First-principles data

crystal	space group	system	method	remark	result
Al1 P1 Pt5	P4/mmm, no. 123	r2SCAN lattice parameters and atomic positions	DFT-PBEsol	-	ρλ along the a axis at constant λ 44.0 ×10⁻¹⁶ Ω m²; ρ₀λ product along c (constant mean free path approximation) 31.3 ×10⁻¹⁶ Ω m²; resistivity × mean free path (constant MFP, based on direction-averaged conductivity) 38.7 ×10⁻¹⁶ Ω m²
MnP-type PtGe	Pnma	r2SCAN structure, axes b < a < c	DFT-r2SCAN	-	ρλ along the a axis at constant λ 18.8 ×10⁻¹⁶ Ω m²; ρ₀λ product along b (constant mean free path approximation) 16.2 ×10⁻¹⁶ Ω m²; ρ₀λ product along c (constant mean free path approximation) 20.5 ×10⁻¹⁶ Ω m²; resistivity × mean free path (constant MFP, based on direction-averaged conductivity) 18.4 ×10⁻¹⁶ Ω m²
Ge1 Hf1 Mo1	Pnma, no. 62	DFT-r2SCAN optimised structure, b<sub>0</sub> < a<sub>0</sub> < c<sub>0</sub>	LAK	-	ρλ along the a axis at constant λ 23.1 ×10⁻¹⁶ Ω m²; ρ₀λ product along b (constant mean free path approximation) 28.9 ×10⁻¹⁶ Ω m²; ρ₀λ product along c (constant mean free path approximation) 22.1 ×10⁻¹⁶ Ω m²; resistivity × mean free path (constant MFP, based on direction-averaged conductivity) 24.4 ×10⁻¹⁶ Ω m²
Nb2 Se1	C2/m, no. 12	structure optimized with r2SCAN, axes chosen so that a > c > b	DFT-HSE06	-	resistivity × mean free path (constant MFP, based on direction-averaged conductivity) 26.0 ×10⁻¹⁶ Ω m²
L12 LaPd<sub>3</sub>	Pm-3m, no. 221	r2SCAN lattice parameters and atomic positions	DFT-PBEsol	-	resistivity–mean free path product, constant-λ approximation 19.0 ×10⁻¹⁶ Ω m²
Bi2 Ge3 Te6	R3m, no. 160	r2SCAN lattice parameters and atomic positions	DFT-r2SCAN	without dispersion, so weakly bound layers or chains may lie too far apart; its Fermi surface is small, so slight doping could change this greatly; it has a gap, or nearly one, in some functional, so may be no metal	ρλ along the a axis at constant λ 283 ×10⁻¹⁶ Ω m²; ρ₀λ product along c (constant mean free path approximation) 445 ×10⁻¹⁶ Ω m²; resistivity × mean free path (constant MFP, based on direction-averaged conductivity) 322 ×10⁻¹⁶ Ω m²
Ca1 Pd5	P6/mmm, no. 191	r2SCAN lattice parameters and atomic positions	LAK	-	ρλ along the a axis at constant λ 12.7 ×10⁻¹⁶ Ω m²; ρ₀λ product along c (constant mean free path approximation) 6.87 ×10⁻¹⁶ Ω m²; resistivity × mean free path (constant MFP, based on direction-averaged conductivity) 9.90 ×10⁻¹⁶ Ω m²
Ta1 Zn2	P6<sub>3</sub>/mmc, no. 194	r2SCAN lattice parameters and atomic positions	LAK	-	ρλ along the a axis at constant λ 30.6 ×10⁻¹⁶ Ω m²; ρ₀λ product along c (constant mean free path approximation) 20.5 ×10⁻¹⁶ Ω m²; resistivity × mean free path (constant MFP, based on direction-averaged conductivity) 26.3 ×10⁻¹⁶ Ω m²